Computed values

We ran r2SCAN+rVV10 on rock-salt CaO with 2 Zn for Ca in 16 formula units (one quasi-random cell, stress-free, space group Fmm2, pseudocubic axes a ≤ b ≤ c) (remark: this method missed its lab check; functionals disagree on whether it's polar) and found that its soft-mode frequency along the a axis is 76 cm^-1, its soft-mode frequency (E ∥ b) is 39 cm^-1, its ω_soft (E ∥ c) is 39 cm^-1, its ratio of the soft-mode dielectric strength to the ionic permittivity along a is 0.56, its fraction of the b-axis ionic permittivity due to the soft mode is 0.59 and its fraction of the c-axis ionic permittivity due to the soft mode is 0.59.

When anatase-phase TiO2 with 1 Ti replaced by Bi and 1 O replaced by F in a cell of 16 formula units (minimum-energy configuration among those examined, symmetry P1, at zero applied stress, ideal anatase axes ordered a ≤ b) is calculated with r2SCAN+rVV10 (remark: this method missed its lab check; functionals give different space groups; the cell is polar, so this may be a frozen ferroelectric's response), the soft-mode frequency along the a axis is 250 cm^-1, the soft-mode frequency (E ∥ b) is 236 cm^-1, the ω_soft (E ∥ c) is 320 cm^-1, the ratio of the soft-mode dielectric strength to the ionic permittivity along a is 0.50, the fraction of the b-axis ionic permittivity due to the soft mode is 0.36 and the fraction of the c-axis ionic permittivity due to the soft mode is 0.15.